Computed values

Calculations on orthorhombic ordered Mg0.5Zn0.5O in Pmmn (+0.75% biaxial strain parallel to (100)) with DFT-r2SCAN yield an energy relative to the unstrained cell of 1.159 meV/atom and a mean in-plane stress, positive in tension of 2.667 GPa.